Calculated properties

Within DFT-r2SCAN, Si (Fd$\bar{3}$m, no. 227) (in compression along [110], other stresses relaxed) (remark: not checked against measurements) is found to have an ideal compressive strength σ$_c$ (first local maximum in true stress) of 24.9 GPa, an engineering compressive strain at the ideal compressive strength of 14 % and a normalised ideal strength σ$_{id}$/E of 0.142.
the reaction Al(hfac)Cl* → Al(hfac)* + Cl* on Al-terminated θ-CuAl2(001) (hfac: hexafluoroacetylacetonate) was studied in r2SCAN+rVV10//rev-vdW-DF2 (remark: this method puts whole depositions too far uphill), where its ΔE$_{rxn}$ (species adsorbed separately) equals 0.77 eV.
one Ne atom on free-standing monolayer h-BN with a single B vacancy was studied in rev-vdW-DF2 on r2SCAN+rVV10 geometries (remark: r2SCAN+rVV10 missed its lab check on the few such cases measured; partly strain, at r2SCAN+rVV10's lattice constant), where its ΔE (free gas → permeation TS) equals 3.11 eV and its activation barrier E$_a$ for the physisorbed species to penetrate the sheet equals 3.15 eV.
the gas-phase reaction InCl2(OCH2CF3) → InCl2 + OCH2CF3 was studied in a collision-limit estimate on CCSD(T)//PBE0-D3(BJ) (remark: not checked against measurements), where its log₁₀ of the upper-bound high-pressure-limit rate coefficient in s⁻¹ at 200 °C equals -14.8, its log₁₀ of the upper-bound high-pressure-limit rate coefficient in s⁻¹ at 300 °C equals -8.7 and its log₁₀ of the upper-bound high-pressure-limit rate coefficient in s⁻¹ at 400 °C equals -4.4.
the dissociation of adsorbed MoOI$_2$ into adsorbed MoOI and I on Mo(321) was studied in r2SCAN+rVV10//rev-vdW-DF2 (remark: the same calculation in rev-vdW-DF2 missed its lab check; a bond is so stretched that an adsorbate may be little more than its pieces), where its activation barrier relative to the adsorbed reactant equals 0.05 eV.
The reaction Hf(NMe2)4 → Hf(NMe2)3* + NMe2* (Hf(NMe2)4 = tetrakis(dimethylamido)hafnium) at a full inhibitor layer of butanethiol (bound by BuSH → C4H9S* + ½ H2; 5.4 per nm²), less one molecule per cell, on bare platinum(111) (1.67 nm² cell) was studied in r2SCAN+rVV10 (remark: a surface atom is drawn up, over an unknown barrier; an unconfirmed saddle; the inhibitors move aside, over an unknown barrier), where its Bader charge of the reacting Hf atom at the transition state equals 2.34 e and its Bader charge of the reacting N atom at the transition state equals -1.05 e.
Within LAK on r2SCAN geometries, an In atom (bonded to 5 O; to 6 O without the defect; 2.72 Å from the defect) at interstitial H (charge +1; as a hydroxyl; nearest metals In at 2.7 Å, In at 2.7 Å, In at 2.7 Å, Ga at 3.0 Å and In at 3.3 Å) in amorphous InGaO_x (In/Ga = 1/1) (remark: such values missed their lab check, which had only other elements; a learned potential made the glass) is found to have a C_Q(¹¹⁵In) of 309 MHz.
Within scalar-relativistic Hartree-Fock, a neutral S atom interacting with a neutral Lu atom in vacuum (lowest electronic state found, head-on collision, by centre-of-mass energy) (remark: not checked against measurements) is found to have a closest-approach distance at 1000 eV of 0.574 Å and a closest-approach distance at 3000 eV of 0.4048 Å.
The band of the wag of NH2 bonded to Al (mixed with the torsion of NH2 bonded to Al; 5 modes per cell) at the reacting site before the step N-H* + MoO2Cl2 → N-MoO2Cl* + HCl on AlN(10-10), with one NH2 on each top Al and one H on each top N (0.9 nm² cell) was studied in DFT-PBEsol (remark: not checked against measurements; less sure, as it couples to atoms that were held), where its integrated IR absorption intensity per cell, polarised along the surface normal equals 3.4 km/mol.
Within transition-state theory on r2SCAN+rVV10, the reaction H* + H* → H2(g) (recombinative desorption) at the two atoms of one dimer (Si-H and Si-H) on otherwise clean Si(001)-(2×1) with one subsurface As atom directly below the reaction site (2.36 nm² cell) (remark: this method missed its lab check on barriers) is found to have a log10(k/s⁻¹) at 400 °C of -5.7, a log10(k/s⁻¹) at 600 °C of -1.3, a log10(k/s⁻¹) at 800 °C of 1.5 and a log10(k/s⁻¹) at 1000 °C of 3.4.
the aqueous cleavage of the Si-O bond of Si(OSi(OH)3)2F-OSi(OH)3 (a cluster model of SiO2) by F⁻ (3 further explicit waters, etchant at 1 mol/L, associative path) was studied in LC-ωPBE-D3(BJ)/SMD//B3LYP-D4 (remark: this method missed its lab check), where its free energy of activation ΔG$_{act}$ (25 °C, max. rise from reactants or any prior minimum) equals 74.8 kJ/mol and its decadic logarithm of the Eyring–Polanyi rate per bond in s⁻¹ at 25 °C with etchant at 1 mol dm⁻³ equals -0.3.
Within BEEF-vdW on rev-vdW-DF2 geometries, an ordered monolayer of the carboxylic acid C13H26O2 (R-COOH → RCOO* + ½ H2, R = dodecyl) on (0001) face of bare cobalt (5.44 molecules per nm², 2 per cell) (remark: not checked against measurements; uncertain by about 0.2 μB) is found to have a m$_{spin}$(coated FM slab) − m$_{spin}$(uncoated FM slab) of 0.0 μB per molecule.
PF$_3$⁻ formation from gaseous Pt(PF$_3$)$_2$ by electron-induced ion-pair dissociation, leaving Pt(PF$_3$)⁺ was studied in ωB97M-V//ωB97X-D3(BJ) (remark: not checked against measurements), where its 0 K thermochemical threshold energy equals 10.67 eV.
Within DFT-r2SCAN, ZrO$_2$ in the monoclinic P21/c phase with cation-site fractions of 12.5% Y and 6.25% Ce and a compensating O-site vacancy fraction of 3.12% (stress-free, one quasi-random Zr26Y4Ce2O62 cell) (remark: not checked against measurements; the polar phase is strongly distorted) is found to have a ΔE vs. Pca2_1 of -9.1 meV per formula unit.
the reaction CH2CH* → CH2* + CH* on Si-terminated tetragonal WSi2(112) was studied in RPBE//rev-vdW-DF2 (remark: not checked against measurements; the surface itself rearranges), where its ΔE$_{rxn}$ (species adsorbed separately) equals -0.26 eV.
Within HSE06 on r2SCAN geometries, an In atom (bonded to 5 O at 2.10 to 2.22 Å) in amorphous In-Ga-Zn oxide (In:Ga:Zn = 1:2:1) (defect-free, quenched sample 2) (remark: such values missed their lab check, which had only other elements; a learned potential made the glass) is found to have a C_Q(¹¹⁵In) of -199 MHz.
The reaction AlMe2(OiPr) → AlMe(OiPr)* + Me* (AlMe2(OiPr) = isopropoxodimethylaluminium) at a full inhibitor layer of butanethiol (bound by BuSH → C4H9S* + ½ H2; 5.7 per nm²), less one molecule per cell, on bare ruthenium(0001) (1.57 nm² cell, gas at 10 Pa) was studied in transition-state theory on r2SCAN+rVV10 (remark: not checked against measurements; from a constrained structure, not a true saddle; the product can fall back, so it assumes a further step that takes 1 s; the top may be a constrained point on the way into the layer; with estimated vibrations), where its log10 of the site-normalised net rate (s⁻¹) at 150 °C, parallel reactions not considered equals 1.1, its log10 of the site-normalised net rate (s⁻¹) at 250 °C, parallel reactions not considered equals -1.7 and its log10 of the site-normalised net rate (s⁻¹) at 350 °C, parallel reactions not considered equals -3.9.
self-trapped holes (a peroxide at charge +2) in amorphous In-Ga oxide (In:Ga = 3:1) (on atoms within a few Å of an O site at the top of the valence band, originally bonded to Ga at 1.81 Å, In at 2.08 Å, In at 2.09 Å) was studied in HISS (remark: a learned potential made the glass; not checked against measurements, and a related check on crystals missed; a single hole may be bound too weakly; one site in one model), where its effective electron correlation energy (U) equals -0.93 eV.
NbNiTe$_5$ (Cmcm, no. 63) (r2SCAN structure, axes a < b < c) was studied in r2SCAN + Boltzmann transport with a constant mean free path (remark: not checked against measurements; without dispersion, so weakly bound layers or chains may lie too far apart), where its [ρ(B) − ρ(0)]/ρ(0) (orbital, B ⊥ J, mean of three axes, Bλ = 100 T nm) equals 2.7 %, its [ρ(B) − ρ(0)]/ρ(0) (orbital, B ⊥ J, mean of three axes, Bλ = 1000 T nm) equals 68 %, its orbital contribution to the longitudinal magnetoresistance at Bλ = 100 T nm, averaged over x, y and z equals 0.86 % and its orbital contribution to the longitudinal magnetoresistance at Bλ = 1000 T nm, averaged over x, y and z equals 11 %.
a supported Rh_4 cluster on bare c-TaN(100) with a distorted substrate (lowest form found, unreacted with the surface) was studied in DFT-PBEsol (remark: the same calculation in r2SCAN+rVV10 missed its lab check; a soft, vacancy-free slab, unlike the real crystal), where its cluster binding energy per atom vs. separated adatoms on the surface (positive = bound) equals 0.37 eV, its adatom detachment energy (one atom, final state an isolated adatom) equals 0.58 eV, its formation energy per metal atom (reference: bulk metal) equals 1.07 eV, its cluster binding energy per atom with respect to atoms in vacuum (> 0 if bound) equals 5.61 eV and its energy required to break up into separate 2- and 2-atom clusters on the surface equals 0.69 eV.
Within harmonic transition-state theory on RPBE//rev-vdW-DF2, Ni(CH$_2$CHCH$_2$)$_2$* → Ni(CH$_2$CHCH$_2$)(CH$_2$CHCH)* + H* on Al/Ni-terminated NiAl(110) (remark: the reactant is unbound in this method, so this means little) is found to have a log10(k$_1$/s⁻¹), forward step, T = 200 °C of 6.3, a log10(k$_1$/s⁻¹), forward step, T = 300 °C of 7.5 and a log10(k$_1$/s⁻¹), forward step, T = 400 °C of 8.4.
A Si atom (in C3H9NSi; bonded to N and C, and to O of the surface) of the adsorbed product of the step O-SiMe2(NMe2)* + H → O-SiMe(NMe2)* + CH4 (earlier: SiMe2(NMe2)2 binds at O-H and loses NMe2 as HNMe2) on α-cristobalite SiO$_2$(101) surface with 4.9 single silanol groups per nm² (coverage 0.61 per nm²) was studied in r2SCAN ΔSCF on r2SCAN+rVV10 geometries (remark: not checked against measurements; the product may have lower forms), where its Si 2p3/2 CLS w.r.t. Si coordinated to 2 N and 2 C in the free Me2Si(NMe2)2 molecule equals 1.07 eV, its initial-state part of the Si 2p3/2 shift (relative to Si bonded to 2 N and 2 C in gaseous SiMe2(NMe2)2) equals 1.72 eV and its final-state (screening) part of the Si 2p3/2 shift (relative to Si bonded to 2 N and 2 C in gaseous SiMe2(NMe2)2) equals -0.65 eV.
Within LAK with a full core hole on r2SCAN geometries, an O atom (neighbours Ga at 1.81 Å (which has 4 O), In at 2.04 Å (4 O), Zn at 2.40 Å (5 O); 3.43 Å from the defect) at an O vacancy (charge 0; the missing O was bonded to 1 In and 2 Zn; nearest metals In at 2.0 Å, Zn at 2.2 Å, Zn at 2.6 Å, Ga at 3.1 Å and Ga at 3.3 Å) in amorphous InGaZnO$_4$ with a low mass density of 4.75 g cm⁻³ (1 eV broadening, energy scale calibrated to ZnO's measured peak) (remark: not checked against measurements; a learned potential made the glass; includes a lasting rearrangement of the glass) is found to have a σ$_{abs}$ at the only O K-edge peak of 1.00 Mb.
Within r2SCAN on HSE06 geometries, an O atom occupying a P lattice site in GaP (charge 0, spin 1/2, about C3v symmetry, nucleus: P with 4 Ga at 2.36 Å, 5.95 Å from the atom with the most spin, mean of 3 alike) (remark: the isotropic part lacks core polarization) is found to have a ³¹P isotropic hyperfine interaction a$_{iso}$ of 56.7 MHz and an anisotropic part of the ³¹P hyperfine tensor, (A∥ − a$_{iso}$)/2 of 5.28 MHz.